Task: estimate the LAK on r2SCAN geometries result for a Ga atom (bonded to 4 O at 1.80 to 1.89 Å) in amorphous In-Ga-Zn oxide (In:Ga:Zn = 1:1:2) (defect-free, quenched sample 2) (remark: such values missed their lab check; a learned potential made the glass).
Answer: ⁷¹Ga quadrupolar coupling constant C_Q -14.0 MHz

Task: estimate the ωB97M-V//ωB97X-D3(BJ) result for the reactant complex of the gas-phase ligand exchange HfF4 + Zn(C2H5)2 → Hf(C2H5)F3 + Zn(C2H5)F (singlet) (remark: not checked against measurements).
Answer: H − H(separated reactants) at 298 K -28.7 kJ mol⁻¹